K₂SbNbO₆ (space group Pmm2, orthorhombic), (100) plane strained biaxially by -3%, remaining dimensions unchanged
functional: PET-OMat-S (machine-learned potential)
energy relative to the unstrained cell: 28.81 meV/atom
mean in-plane stress, positive in tension: -12.93 GPa

Fe5Pt3Ni2 (space group P4/mmm), -4.5% biaxial strain in the (100) plane
functional: EAM (force field)
energy relative to the unstrained cell: 30.70 meV/atom
mean in-plane stress, positive in tension: -8.543 GPa

Ga2AlAs3 (space group P3m1), +3% biaxial strain in the (0001) plane
functional: PET-OMAD-S+D3(BJ) (machine-learned potential)
energy relative to the unstrained cell: 18.07 meV/atom
mean in-plane stress, positive in tension: 4.169 GPa

HZO (HfZrO₄) (space group Pc, monoclinic), -1% strain applied along the [100] axis
functional: r2SCAN
energy relative to the unstrained cell: 0.817 meV/atom
uniaxial stress, positive in tension: -2.224 GPa

molybdenum diselenide (MoSe₂), two-dimensional (2D) nanosheet, biaxial in-plane strain ε = -1%
functional: Stillinger-Weber (force field)
energy relative to the unstrained cell: 2.718 meV/atom
mean in-plane stress, positive in tension: -1.410 N/m

MgCd₂ZnO₄ (space group Pm, monoclinic), shear strain of +1.8% between the [100] and [010] directions
functional: PBEsol
energy relative to the unstrained cell: 0.274 meV/atom
shear stress: 0.474 GPa

MgFeO₂ (space group R3̄m, rhombohedral), (0001) plane strained biaxially by +1.6%, remaining dimensions unchanged
functional: PET-OMat-S (machine-learned potential)
energy relative to the unstrained cell: 5.444 meV/atom
mean in-plane stress, positive in tension: 5.306 GPa

CdHgAsBr (space group R3m, rhombohedral), -1.2% strain applied along the [0001] axis
functional: PBE
energy relative to the unstrained cell: 0.646 meV/atom
uniaxial stress, positive in tension: -0.491 GPa

RuNiGe2 (space group P21), +1% biaxial strain in the (010) plane
functional: r2SCAN
remark: doubtful: it includes the strain energy of another functional's geometry
energy relative to the unstrained cell: 5.907 meV/atom

CdZnSi₂O₆ (space group R3, rhombohedral), +3% strain applied along the [11̄00] axis
functional: CHGNet 0.3.0 (machine-learned potential)
energy relative to the unstrained cell: 6.413 meV/atom
uniaxial stress, positive in tension: 6.389 GPa

SnPb₂S₃ (space group Immm, orthorhombic), (001) plane strained biaxially by +1.5%
functional: PBEsol
energy relative to the unstrained cell: 3.669 meV/atom
mean in-plane stress, positive in tension: 1.539 GPa

CsAlSeTe (space group Fmmm), +1.5% uniaxial strain along [010]
functional: PBE
energy relative to the unstrained cell: 0.356 meV/atom
uniaxial stress, positive in tension: 0.227 GPa

Al₂SeS, two-dimensional (2D) nanosheet, biaxial in-plane strain ε = +6%
functional: PBEsol
energy relative to the unstrained cell: 56.95 meV/atom
mean in-plane stress, positive in tension: 4.720 N/m

InGaPAs (space group R3m), +1% biaxial strain in the (0001) plane, other dimensions held
functional: PET-OMat-S (machine-learned potential)
energy relative to the unstrained cell: 2.149 meV/atom
mean in-plane stress, positive in tension: 1.321 GPa

perovskite rubidium manganese fluoride (space group Pm3̄m, cubic), (001) plane strained biaxially by +2.4%
functional: CHGNet 0.3.0+D3(BJ) (machine-learned potential)
energy relative to the unstrained cell: 6.565 meV/atom
mean in-plane stress, positive in tension: 2.552 GPa

Tl₃NbS₂Se₂ (space group Fmm2, orthorhombic), (001) plane strained biaxially by -3.6%, remaining dimensions unchanged
functional: PET-MAD-S 1.6 (machine-learned potential)
energy relative to the unstrained cell: 14.16 meV/atom
mean in-plane stress, positive in tension: -2.257 GPa